Simulation summary

Task: estimate the ωB97M(2)//PBE0-D3(BJ) result for the gas-phase reaction WCl2(NH2)4 → WCl2(NH2)3 + NH2 (remark: not checked against measurements).
Answer: bond strength as the dissociation enthalpy at T = 298 K 204.0 kJ/mol

Task: estimate the ωB97M(2)//PBE0-D3(BJ) result for the gas-phase reaction BBr3(NMe3) → BBr3 + NMe3 (remark: this method missed its lab check).
Answer: bond strength as the dissociation enthalpy at T = 298 K 144.9 kJ/mol

Q: What does PBE0-D3(BJ) give for the gas-phase reaction Ge(NiPr2)4 → Ge(NiPr2)3 + NiPr2 (remark: not checked against measurements)?
A: The bond strength as the dissociation enthalpy at T = 298 K is 208.3 kJ/mol and the entropy of reaction at 298 K and 1 bar is 240 J/(mol K).

Task: estimate the r2SCAN-D4//PBE0-D3(BJ) result for the gas-phase reaction Si(CF3)(NMe2)3 → Si(CF3)(NMe2)2 + NMe2 (remark: not checked against measurements).
Answer: bond strength as the dissociation enthalpy at T = 298 K 372.5 kJ/mol

Q: What does PBE0-D3(BJ) give for the gas-phase reaction CrO2Me2 → CrO2Me + Me?
A: The bond strength as the dissociation enthalpy at T = 298 K is 219.3 kJ/mol and the entropy of reaction at 298 K and 1 bar is 169 J/(mol K).

Task: estimate the CCSD(T)//PBE0-D3(BJ) result for the gas-phase reaction GaFCl2 → GaFCl + Cl (remark: not checked against measurements).
Answer: bond strength as the dissociation enthalpy at T = 298 K 403.7 kJ/mol

Task: estimate the ωB97M-V//PBE0-D3(BJ) result for the gas-phase reaction Ni(dmamp)2 → Ni(dmamp) + dmamp (dmamp: 1-dimethylamino-2-methyl-2-propoxo) (remark: not checked against measurements; a ground state's spin is unsure).
Answer: bond strength as the dissociation enthalpy at T = 298 K 442.2 kJ/mol, ΔG_rxn at 298 K and 1 bar 367 kJ/mol, ΔG_rxn at 500 K and 1 bar 314 kJ/mol and ΔG_rxn at 700 K and 1 bar 262 kJ/mol

Task: estimate the r2SCAN-D4//PBE0-D3(BJ) result for the gas-phase reaction AsMe2(NHMe) → AsMe2 + NHMe (remark: not checked against measurements).
Answer: bond strength as the dissociation enthalpy at T = 298 K 239.0 kJ/mol

Q: What does ωB97M(2)//PBE0-D3(BJ) give for the gas-phase reaction TaF4Cl → TaF4 + Cl?
A: The bond strength as the dissociation enthalpy at T = 298 K is 414.5 kJ/mol.

Q: What does ωB97M(2)//PBE0-D3(BJ) give for the gas-phase reaction LaCl2(SH) → LaCl2 + SH (remark: not checked against measurements)?
A: The bond strength as the dissociation enthalpy at T = 298 K is 388.2 kJ/mol.

Task: estimate the ωB97M-V//PBE0-D3(BJ) result for the gas-phase reaction GaH2Et → GaHEt + H (remark: not checked against measurements).
Answer: bond strength as the dissociation enthalpy at T = 298 K 335.7 kJ/mol, ΔG_rxn at 298 K and 1 bar 302 kJ/mol, ΔG_rxn at 500 K and 1 bar 277 kJ/mol and ΔG_rxn at 700 K and 1 bar 252 kJ/mol

Q: What does PBE0-D3(BJ) give for the gas-phase reaction Si(tBu)F3 → SiF3 + tBu?
A: The bond strength as the dissociation enthalpy at T = 298 K is 360.2 kJ/mol and the entropy of reaction at 298 K and 1 bar is 203 J/(mol K).